compound & symmetry & system & theory & remark & result \\
\hline
single Mg adatom on uncoated AlN(10-10) & - & - & PBEsol & the same calculation in r2SCAN+rVV10 missed its lab check on metal adatoms & adsorption energy from the free atom (negative if bound) -1.438 eV \\
hydroxylated α-Al2O3(0001), with 15.3 bridging OH per nm² & - & band of the C-C stretch of CH2 bonded to C and Si (mixed with the C-C stretch of CH3 bonded to C; rock of CH3 bonded to C; the lower in wavenumber of 2 such; one mode per cell) at the reacting site after the step O-H* + Si(nPr)Cl3 → O-Si(nPr)Cl2* + HCl, 1.4 nm² cell & rev-vdW-DF2 & such values missed their lab check in r2SCAN+rVV10; the product may have lower forms & harmonic wavenumber 882 cm-1 \\
GaAlSb2 & P-4m2 & Ta on Ga's site, an ordered alloy, with the pure elements as reservoirs & HSE06 & a hybrid suits this metal reservoir poorly; not checked against measurements & formation energy with Fermi level in mid gap 2.85 eV; most stable charge with Fermi level in mid gap 0.00 e; formation energy with Fermi level at valence band top (charge +1) 2.65 eV; formation energy with Fermi level at valence band top (charge 0) 2.85 eV \\
non-crystalline InGaZnO4 & - & reaction Zn-O + H2 → Zn-H + H-O of one molecule with one Zn-O bond, at a single typical bond 1.99 Å long, where the attacked zinc has 4 Zn–O bonds and the leaving oxygen has 3 O–Zn and 1 O–In bonds, the reacting one at 107°, 108° and 126° to the others & transition-state theory on r2SCAN+rVV10 & not checked against measurements; a learned potential made the glass; other bonds change too; may be several orders of magnitude too high; the search is unsure in glasses with a metal; reducing the cations instead may be far more favourable; no tunnelling or back reaction & log10 of the rate constant in s⁻¹ (once the molecule is beside the bond, 25 °C) 1.2; log10 of the rate per bond in s⁻¹ (in equilibrium with the gas at 1 bar, 25 °C) -19.6 \\
zinc blende Al0.75Sc0.25N with C on 4.17% of the anion sites and O on 4.17% of the anion sites & - & stress-free, one quasi-random Al36Sc12C2N44O2 cell & HSE06 on r2SCAN+rVV10 geometries & not checked against measurements & energy relative to the wurtzite phase 120.3 meV per formula unit \\
HCl attack on a Ge(OH)-OGeOH cluster representing GeO with Ge–O bond rupture in aqueous medium & - & microsolvated with 3 more H2O, 1 mol/L etchant, pre-formed etchant complex, another alternative beyond the first, associative & ωB97M-V/SMD//B3LYP-D4 & this method missed its lab check; rough, as a constrained structure stands in for a saddle & Gibbs energy barrier at 25 °C (largest rise from the reactants or any minimum reached first) 30.5 kJ/mol \\
CH2OH adsorbed on (0001)-oriented ruthenium after prior adsorption of 1.9 C₅H₅ groups per nm² & - & surface cell area 1.59 nm² & r2SCAN+rVV10//rev-vdW-DF2 & the same calculation in rev-vdW-DF2 missed its lab check on clean surfaces & formation energy (against CH4(g), H2O(g) and H2(g)) 0.93 eV \\
4H-silicon carbide & - & S–vacancy defect pair (S_C–V_C), 4H polytype, charge +1, spin 1/2, on the hexagonal site of C and the quasi-cubic site of C, about Cs symmetry, nucleus: Si with 2 C at 2.01 Å, 1 Si at 2.33 Å and 1 S at 2.44 Å, 2.66 Å from the atom with the most spin & HSE06 & the isotropic part lacks core polarization & isotropic ²⁹Si hyperfine coupling a 63.3 MHz; axial ²⁹Si hyperfine coupling b (A∥ = a + 2b) -7.58 MHz \\
CH3O adlayer on Al-terminated D0₂₃ ZrAl3(110) & - & surface cell area 1.47 nm² & optB88-vdW//rev-vdW-DF2 & not checked against measurements; the surface itself rearranges; may be far too high, as forms that rebuild the surface were set aside & mean formation energy per adsorbate (11.6 per nm², against CH4(g), H2O(g) and H2(g)) -0.24 eV; mean formation energy per adsorbate (12.9 per nm², against CH4(g), H2O(g) and H2(g)) -0.04 eV \\
(101) surface of α-cristobalite SiO2 with 4.9 Q³ silanols/nm² & - & band of the O-H stretch of weakly hydrogen-bonded OH bonded to Si (one mode per cell) at the reacting site before the step O-HfCl3* + H → O-HfCl2* + HCl (earlier: HfCl4 binds at O-H and loses Cl as HCl), cell area 1.6 nm² & rev-vdW-DF2 & - & mean length of the stretching bonds 0.974 Å \\
non-crystalline GeSe2 & - & reaction Ge-Se + HF → Ge-F + H-Se of one molecule with one Ge-Se bond, one representative site, d(Ge–Se) = 2.41 Å, ∠Ge–Se–Ge = 103°, attacked Ge bound to 4 Se, leaving Se to 2 Ge & rev-vdW-DF2 on r2SCAN+rVV10 geometries & not checked against measurements; a learned potential made the glass; includes a lasting rearrangement of the glass & energy of the molecule beside the bond before it reacts (relative to the free gas and the empty glass) -0.25 eV \\
freestanding (112)-oriented tetragonal HfO2 (P42/nmc) thin film with a thickness of 8 cation layers & - & Miller indices referred to a 3.6 × 3.6 × 5.2 Å cell, NH substituted for O, 1 per 36 Å² surface cell on each side & r2SCAN+rVV10 & not checked against measurements; the bare film is only metastable; it may have no barrier to the lower form; only metastable & energy change from the bare film (per O replaced by NH, taking up NH3 and giving off H2O, negative if favorable) 0.739 eV \\
As vacancy near the interface of pseudomorphic Al0.25Ga0.75As on GaAs(001) & - & d = 9.2 Å from interface 1 into GaAs, NN: 4 Ga & r2SCAN & one site in one model; the same calculation in HSE06 missed its lab check & effective correlation energy U (charge +2) -0.24 eV; effective correlation energy U (charge +1) 0.88 eV; effective correlation energy U (charge 0) -0.07 eV \\
non-crystalline Al2SiO5 & - & reaction Si-O + H2 → Si-H + H-O of one molecule with one Si-O bond, lowest among the bonds of this kind examined & r2SCAN+rVV10 & this method missed its lab check on reaction energies; a learned potential made the glass; the search is unsure in glasses with a metal & reaction energy (from the free gas and the empty glass, negative if favourable) 0.47 eV \\
Sr5Ti4O13 in the Ruddlesden-Popper structure with 2 substitutional Zr on the Ti sublattice per 2-formula-unit cell & - & lowest arrangement found, stress-free, space group Cc, the ideal Ruddlesden-Popper cell's axes a ≤ b & r2SCAN+rVV10 & this method missed its lab check; the cell is polar, so this may be a frozen ferroelectric's response & soft-mode frequency along a 63 cm-1; soft-mode frequency along b 63 cm-1; soft-mode frequency along c 182 cm-1; soft-mode share of the ionic permittivity along a 0.10; soft-mode share of the ionic permittivity along b 0.10; soft-mode share of the ionic permittivity along c 0.12 \\
HfSiO4 & I41/amd & Gd on Si's site & DD-RSH-CAM & the carriers may be the host's own; a charge may not be stable; this method missed its lab check & highest stable charge 3 e \\